## TaSnSe₄, 2D sheet
DFT (PBEsol) results
electron work function: 5.54 eV

## AuAg (No. 6), shear strain of +0.75% between the [010] and [001] directions
DFT (PBEsol) results
electronic DOS in a window of about ±0.2 eV centered on the Fermi energy: 0.258 states/eV per atom
elastic strain energy: 0.081 meV per atom
shear stress component: 0.198 GPa

## Fe4CoPdNi2 (Amm2), +4.5% biaxial strain in the (001) plane
DFT (PBE) results
electronic DOS in a window of about ±0.2 eV centered on the Fermi energy: 0.954 states/eV per atom
spin polarisation near the Fermi level: -70.23 %
maximum local spin moment: 2.937 μB

## Sr4Co6MoO16 (Fmm2)
PBE+U results
mean atomic volume: 17.3 Å^3/atom

## FePtNi₆ (No. 123), (001) biaxial strain, ε_∥ = -4.5%, ε_⊥ = 0
DFT (PBEsol) results
average nearest-neighbour interatomic distance: 2.393 Å
shortest bond length from Ni to its first coordination sphere: 2.391 Å
maximum first-shell bond length around nickel: 2.506 Å

## Ge₅Si (No. 156), under biaxial strain of +2.25% in the (112̄0) plane
DFT (PBE) results
remark: without LO-TO splitting
highest-frequency Γ mode without LO–TO splitting: 364 1/cm

## YSc₃In₃N₇ (No. 107)
DFT (PBE) results
calculated direct band gap: 0.258 eV

## HfZrGe₂O₈ (No. 82)
revTPSS results
calculated direct band gap: 4.111 eV

## Cs2Ga2SO3 (R-3m)
DFT-LDA results
remark: without LO-TO splitting
highest-frequency Γ mode without LO–TO splitting: 909 1/cm

## SnSiO₃ (No. 221)
DFT (PBEsol) results
elastic modulus C44: 198.5 GPa
Voigt-Reuss-Hill Poisson ratio ν_VRH: 0.254
longitudinal wave speed c_L in a polycrystal: 7.801 km s⁻¹
shear sound speed (polycrystalline): 4.477 km s⁻¹
Debye temperature from elastic constants: 688.0 K

## AsAlO₃ (No. 160), P = 1.5 GPa
DFT (r2SCAN) results
electron effective mass: 0.70 m0

## LiLaHfTiO₆ (No. 216)
DFT (r2SCAN) results
calculated energy band gap: 2.92 eV

## TiGe₂O₆ (No. 5)
WC results
mean atomic volume: 14.5 Å^3/atom

## chalcopyrite CdSiAs₂ (No. 122), (001) biaxial strain, ε_∥ = +4.5%, ε_⊥ = 0
DFT (PBE) results
average nearest-neighbour interatomic distance: 2.538 Å
shortest bond length from As to its first coordination sphere: 2.458 Å
maximum first-shell bond length around arsenic: 2.777 Å

## InSbSe₃ (No. 160)
DFT-LDA results
hole effective mass m_h* harmonically averaged over directions: 0.287 m0

## Ga₄Sb₃As (No. 156)
DFT (PBEsol) results
remark: doubtful: it includes the strain energy of another functional's geometry
formation energy: -0.10 eV/atom